Computed values

[harmonic transition-state theory on optB88-vdW//rev-vdW-DF2] reaction MoH2Cp2* + H* → MoHCp2* + H2* on Mo/N-terminated β-Mo2N(001) (remark: the same calculation in rev-vdW-DF2 missed its lab check on barriers; an adsorbate's ring lies on the surface, and has nearly left its metal; only an estimate, as no saddle converged): log10 of the forward rate constant in site⁻¹ s⁻¹ at 200 °C and unit coverages = -12.4, log10 of the forward rate constant in site⁻¹ s⁻¹ at 300 °C and unit coverages = -7.9, log10 of the forward rate constant in site⁻¹ s⁻¹ at 400 °C and unit coverages = -4.8, log10 kb (s⁻¹ per site, unit coverages) at 300 °C = -3.1
[harmonic transition-state theory on optB88-vdW//rev-vdW-DF2] splitting of surface-bound (CH3)3CNH2 into surface-bound CH3C(CH2)(CH3)NH2 and one H adatom on Mo(110) with C6H5C2H5 preadsorbed at an areal density of 1.7 nm⁻², 1.75 nm² cell, PhEt: ethylbenzene (remark: the same calculation in rev-vdW-DF2 missed its lab check on clean surfaces' barriers; the layer rearranges into a higher form than its reference, and a lower one may exist; the search may have missed a lower arrangement of the layer; may be too fast, as any rise to the separated fragments isn't counted): log10(kf/s⁻¹) at 200 °C = 3.1, log10(kf/s⁻¹) at 300 °C = 4.7, log10(kf/s⁻¹) at 400 °C = 5.8
[harmonic transition-state theory on rev-vdW-DF2] Si2Cl6* → SiCl2SiCl3* + Cl* on the Ni-terminated (100) surface of δ-Ni2Si (b < a < c setting) with 1.9 PF3/nm² preadsorbed, supercell area of 1.05 nm² (remark: this method missed its lab check on clean surfaces' barriers; may be too fast, as any rise to the separated fragments isn't counted): log10(kf/s⁻¹) at 200 °C = 8.4, log10(kf/s⁻¹) at 300 °C = 9.1, log10(kf/s⁻¹) at 400 °C = 9.5
[harmonic transition-state theory on optB88-vdW//rev-vdW-DF2] reaction Ru(CH3)(Cp)* → Ru(Cp)* + CH3* on Ru(0001) (remark: the same calculation in rev-vdW-DF2 missed its lab check on barriers; an adsorbate's ring lies on the surface, and has nearly left its metal; the barrier may be far too high, as the top wasn't joined to the reactant; no saddle, as the path falls straight to the products): log10(kf/s⁻¹) at 200 °C = 8.1, log10(kf/s⁻¹) at 300 °C = 8.8, log10(kf/s⁻¹) at 400 °C = 9.3
[harmonic transition-state theory on r2SCAN+rVV10//rev-vdW-DF2] CH3CH2I* dissociation to C2H5* + I* at the (111) surface of platinum (remark: the same calculation in rev-vdW-DF2 missed its lab check on barriers; further bonds break past the saddle): log10(kf/s⁻¹) at 200 °C = 11.1, log10(kf/s⁻¹) at 300 °C = 11.3, log10(kf/s⁻¹) at 400 °C = 11.5, log10 kb (s⁻¹ per site, unit coverages) at 300 °C = -0.7, log10 of the reaction probability per gas-surface collision at 300 °C = 0.0
[harmonic transition-state theory on RPBE//rev-vdW-DF2] reaction RhCp(CO)2* → Rh(cyclo[CCHCHCHCH])(CO)2* + H* on Rh(211) precovered with 7.9 NH per nm², supercell area of 1.78 nm² (remark: an adsorbate's ring lies on the surface, and has nearly left its metal; the barrier may be too low, as DFT didn't follow the whole path; DFT didn't follow the whole path; the saddle is mainly another motion than the bond's breaking; may be too fast, as any rise to the separated fragments isn't counted): log10(kf/s⁻¹) at 200 °C = 6.7, log10(kf/s⁻¹) at 300 °C = 7.7, log10(kf/s⁻¹) at 400 °C = 8.4
[harmonic transition-state theory on optB88-vdW//rev-vdW-DF2] Cl loss from MoCl4* to give MoCl3* and Cl* on the Si-terminated (112) facet of tetragonal-phase MoSi2 already covered by 8.1 Cl adatoms per nm², supercell area of 1.24 nm² (remark: the same calculation in rev-vdW-DF2 missed its lab check on clean surfaces' barriers; the surface itself rearranges; the layer has a lower arrangement that the search missed; may include a further rebuilding of the surface; no saddle, and the path may rise further; may be too fast, as any rise to the separated fragments isn't counted): log10(kf/s⁻¹) at 200 °C = -11.4, log10(kf/s⁻¹) at 300 °C = -7.8, log10(kf/s⁻¹) at 400 °C = -5.2
[harmonic transition-state theory on r2SCAN+rVV10//rev-vdW-DF2] the reaction Ir(cod)(Cp)* + O* → Ir(cod)* + cyclo[CH(O)CHCHCHCH]* on Ir(211), cod: 1,5-cyclooctadiene (remark: the same calculation in rev-vdW-DF2 missed its lab check on barriers; an adsorbate's ring lies on the surface, and has nearly left its metal; the saddle is only one stage's, and another may be higher; the barrier may be far too high, as the path may not begin at the reactant's lowest pose; DFT didn't follow the whole path): log10 of the forward rate constant in site⁻¹ s⁻¹ at 200 °C and unit coverages = -17.7, log10 of the forward rate constant in site⁻¹ s⁻¹ at 300 °C and unit coverages = -12.5, log10 of the forward rate constant in site⁻¹ s⁻¹ at 400 °C and unit coverages = -8.9
[harmonic transition-state theory on RPBE//rev-vdW-DF2] bond cleavage in CHOH* yielding CH* and OH* on the Sc/Si-terminated (010) facet of ScSi (axes chosen so that c < a < b): log10(kf/s⁻¹) at 200 °C = 12.4, log10(kf/s⁻¹) at 300 °C = 12.5, log10(kf/s⁻¹) at 400 °C = 12.7, log10 kb (s⁻¹ per site, unit coverages) at 300 °C = -7.1
[harmonic transition-state theory on RPBE//rev-vdW-DF2] reaction TaCp(CO)3* → TaCp(CO)2* + CO* on N-terminated ε-TaN(10-11) (remark: the saddle has no imaginary mode on a rigid slab; an earlier saddle may be higher): log10(kf/s⁻¹) at 200 °C = 11.7, log10(kf/s⁻¹) at 300 °C = 11.9, log10(kf/s⁻¹) at 400 °C = 12.1
[harmonic transition-state theory on optB88-vdW//rev-vdW-DF2] reaction Ru(Me-amd)2* → Ru(Me-amd)* + Me-amd* on Al/Ru-terminated RuAl(110), Me-amd: N,N'-dimethylacetamidinate (remark: the same calculation in rev-vdW-DF2 missed its lab check on barriers; the barrier may be far too high, as the path may not begin at the reactant's lowest pose): log10(kf/s⁻¹) at 200 °C = -4.9, log10(kf/s⁻¹) at 300 °C = -1.6, log10(kf/s⁻¹) at 400 °C = 0.7, log10 kb (s⁻¹ per site, unit coverages) at 300 °C = -1.7
[harmonic transition-state theory on rev-vdW-DF2] the reaction ScI3* → ScI2* + I* on Al/Sc-terminated Al3Sc(111) precovered with 10.3 H per nm², 1.16 nm² cell (remark: this method missed its lab check on clean surfaces' barriers; the barrier may be too high, as the path starts above the reactants' lowest state; the saddle has no imaginary mode on a rigid slab; may be too fast, as any rise to the separated fragments isn't counted): log10(kf/s⁻¹) at 200 °C = 3.6, log10(kf/s⁻¹) at 300 °C = 5.1, log10(kf/s⁻¹) at 400 °C = 6.1, log10 of the reactive sticking probability at 300 °C, assuming no blocking by the layer = 0.0
[harmonic transition-state theory on RPBE//rev-vdW-DF2] loss of one H atom from adsorbed N(CH3)2 to the Co/Si-terminated CoSi2(110) surface, leaving CH3NCH2* and H*: log10(kf/s⁻¹) at 200 °C = 1.3, log10(kf/s⁻¹) at 300 °C = 3.2, log10(kf/s⁻¹) at 400 °C = 4.6, log10 kb (s⁻¹ per site, unit coverages) at 300 °C = 2.9
[harmonic transition-state theory on r2SCAN+rVV10//rev-vdW-DF2] CH2CH2N(CH2)CH2(ads) → CH2CHN(CH2)CH2(ads) + H(ads) on Al-terminated Ni2Al3(10-11) (remark: the same calculation in rev-vdW-DF2 missed its lab check on barriers): log10(kf/s⁻¹) at 200 °C = 3.5, log10(kf/s⁻¹) at 300 °C = 5.2, log10(kf/s⁻¹) at 400 °C = 6.4, log10 kb (s⁻¹ per site, unit coverages) at 300 °C = 4.5
[harmonic transition-state theory on r2SCAN+rVV10//rev-vdW-DF2] SiH3N(CH3)2* splitting into N(CH3)2* and SiH3* on the (111) facet of C54-TiSi2, Si-terminated, with 13.2 F per nm² preadsorbed, supercell area of 1.36 nm² (remark: the same calculation in rev-vdW-DF2 missed its lab check on clean surfaces' barriers; the surface itself rearranges; the layer rearranges into a lower form than its reference; it may split as it lands; the layer has a lower arrangement that the search missed; the barrier may be too high, as the path starts above the reactants' lowest state; counts from the reactant's rearranged layer; the top may be too high, as its layer is in a higher form than the reactant's; the search may have missed a lower arrangement of the layer; may include a further rebuilding of the surface; the layer is metastable; may be too fast, as any rise to the separated fragments isn't counted): log10(kf/s⁻¹) at 200 °C = -6.8, log10(kf/s⁻¹) at 300 °C = -3.4, log10(kf/s⁻¹) at 400 °C = -1.1
[harmonic transition-state theory on optB88-vdW//rev-vdW-DF2] surface reaction ZrCl4* + AlH2* → AlH2Cl* + ZrCl3* on an Al-terminated (110) slab of D0_23 ZrAl3 (remark: the same calculation in rev-vdW-DF2 missed its lab check on barriers): log10 of the forward rate constant in site⁻¹ s⁻¹ at 200 °C and unit coverages = 7.6, log10 of the forward rate constant in site⁻¹ s⁻¹ at 300 °C and unit coverages = 8.5, log10 of the forward rate constant in site⁻¹ s⁻¹ at 400 °C and unit coverages = 9.1, log10 kb (s⁻¹ per site, unit coverages) at 300 °C = 11.0
[harmonic transition-state theory on rev-vdW-DF2] reaction AlH(EtCp)* → Al(EtCp)* + H* on Al-terminated NiAl(100) (remark: this method missed its lab check on barriers; an adsorbate's ring lies on the surface, and has nearly left its metal): log10(kf/s⁻¹) at 200 °C = 7.2, log10(kf/s⁻¹) at 300 °C = 8.3, log10(kf/s⁻¹) at 400 °C = 9.1, log10 kb (s⁻¹ per site, unit coverages) at 300 °C = 8.1
[harmonic transition-state theory on RPBE//rev-vdW-DF2] reaction Rh(CH2CHCH2)(CO)2* → Rh(CO)2* + CH2CHCH2* on Si-terminated MnP-type RhSi(011) (axes b < a < c) precovered with 7.6 I per nm², supercell area of 1.58 nm² (remark: an adsorbed state may be short-lived; the surface itself rearranges; the layer rearranges into a higher form than its reference, and a lower one may exist; only an estimate, as no saddle converged; may be too fast, as any rise to the separated fragments isn't counted; the reactant is unbound in this method, so this means little): log10(kf/s⁻¹) at 200 °C = -33.8, log10(kf/s⁻¹) at 300 °C = -26.2, log10(kf/s⁻¹) at 400 °C = -20.8
[harmonic transition-state theory on rev-vdW-DF2] Me-amd ligand loss from adsorbed Al(Me-amd) on Co(0001), with both fragments staying adsorbed, Me-amd: N,N'-dimethylacetamidinate (remark: this method missed its lab check on barriers): log10(kf/s⁻¹) at 200 °C = 0.0, log10(kf/s⁻¹) at 300 °C = 1.9, log10(kf/s⁻¹) at 400 °C = 3.2, log10 kb (s⁻¹ per site, unit coverages) at 300 °C = 10.5
[harmonic transition-state theory on rev-vdW-DF2] elementary step SiH2Cl2* → SiHCl2* + H* on the Co/Si-terminated CoSi(100) surface precovered by 1.3 iPr-amd nm⁻², 1.56 nm² cell, iPr-amd: N,N'-diisopropylacetamidinate (remark: this method missed its lab check on clean surfaces' barriers; it may split as it lands): log10(kf/s⁻¹) at 200 °C = 11.0, log10(kf/s⁻¹) at 300 °C = 11.4, log10(kf/s⁻¹) at 400 °C = 11.7
[harmonic transition-state theory on rev-vdW-DF2] reaction SiHCl3* → SiCl3* + H* on Si-terminated PtSi(011) (axes b < a < c) precovered with 3.8 CH2CHCH2 per nm², supercell area of 1.58 nm² (remark: this method missed its lab check on clean surfaces' barriers; the barrier may be too high, as the path starts above the reactants' lowest state; may be too fast, as any rise to the separated fragments isn't counted): log10(kf/s⁻¹) at 200 °C = 2.5, log10(kf/s⁻¹) at 300 °C = 4.2, log10(kf/s⁻¹) at 400 °C = 5.4, log10 of the reactive sticking probability at 300 °C, assuming no blocking by the layer = -8.5
[harmonic transition-state theory on optB88-vdW//rev-vdW-DF2] SiH2Cl2(ads) → SiH2Cl(ads) + Cl(ads) on NiSi2(111) (Si termination, Si precoverage 15.6 nm⁻²), supercell area of 1.15 nm² (remark: the same calculation in rev-vdW-DF2 missed its lab check on clean surfaces' barriers): log10(kf/s⁻¹) at 200 °C = 5.9, log10(kf/s⁻¹) at 300 °C = 7.0, log10(kf/s⁻¹) at 400 °C = 7.7, log10 of the reaction probability per gas-surface collision at 300 °C = -5.6
[harmonic transition-state theory on RPBE//rev-vdW-DF2] reaction CH3CCH2* → CH3C* + CH2* on Al/Cu-terminated θ-CuAl2(101): log10(kf/s⁻¹) at 200 °C = -3.8, log10(kf/s⁻¹) at 300 °C = -1.0, log10(kf/s⁻¹) at 400 °C = 1.1, log10 kb (s⁻¹ per site, unit coverages) at 300 °C = 7.3
[harmonic transition-state theory on optB88-vdW//rev-vdW-DF2] surface step TiF4* + H* → TiF3* + HF* on the Si/Ti-terminated (0001) face of Ti5Si3 (remark: the same calculation in rev-vdW-DF2 missed its lab check on barriers; the program warned about an electronic state): log10 of the forward rate constant in site⁻¹ s⁻¹ at 200 °C and unit coverages = -17.7, log10 of the forward rate constant in site⁻¹ s⁻¹ at 300 °C and unit coverages = -12.3, log10 of the forward rate constant in site⁻¹ s⁻¹ at 400 °C and unit coverages = -8.5, log10 kb (s⁻¹ per site, unit coverages) at 300 °C = 7.1
[harmonic transition-state theory on r2SCAN+rVV10//rev-vdW-DF2] Al(CH3)2Cl(ads) → Al(CH3)Cl(ads) + CH3(ads) on Al3Ta(110) (Al termination, Br precoverage 7.2 nm⁻²), supercell area of 1.4 nm² (remark: the same calculation in rev-vdW-DF2 missed its lab check on clean surfaces' barriers; the surface itself rearranges; the layer rearranges into a lower form than its reference; the barrier may be far too high, as the path may not begin at the reactant's lowest pose; counts from the reactant's rearranged layer; the top may be too high, as its layer is in a higher form than the reactant's; may include a further rebuilding of the surface; may be too fast, as any rise to the separated fragments isn't counted): log10(kf/s⁻¹) at 200 °C = -1.7, log10(kf/s⁻¹) at 300 °C = 0.7, log10(kf/s⁻¹) at 400 °C = 2.4
[harmonic transition-state theory on RPBE//rev-vdW-DF2] decomposition of adsorbed SiHBr2 to adsorbed SiBr2 and adsorbed H on silicon-terminated HfSi(210) (indexed with b < c < a): log10(kf/s⁻¹) at 200 °C = 4.4, log10(kf/s⁻¹) at 300 °C = 6.0, log10(kf/s⁻¹) at 400 °C = 7.1, log10 kb (s⁻¹ per site, unit coverages) at 300 °C = 7.8
[harmonic transition-state theory on r2SCAN+rVV10//rev-vdW-DF2] decomposition of surface-bound SiH2I to surface-bound SiH2 and I on Si-terminated ZrSi2(021) (c < a < b) (remark: the same calculation in rev-vdW-DF2 missed its lab check on barriers; a pose with a barely broken bond is lower): log10(kf/s⁻¹) at 200 °C = 11.1, log10(kf/s⁻¹) at 300 °C = 11.5, log10(kf/s⁻¹) at 400 °C = 11.8
[harmonic transition-state theory on r2SCAN+rVV10//rev-vdW-DF2] elementary step CH3CHNCH3* → CH3CNCH3* + H* on the Al/Cu-terminated η2-CuAl(001) surface, with cell axes ordered b < c < a (remark: the same calculation in rev-vdW-DF2 missed its lab check on barriers): log10(kf/s⁻¹) at 200 °C = 9.5, log10(kf/s⁻¹) at 300 °C = 10.2, log10(kf/s⁻¹) at 400 °C = 10.7, log10 kb (s⁻¹ per site, unit coverages) at 300 °C = 9.0, log10 of the reaction probability per gas-surface collision at 300 °C = 0.0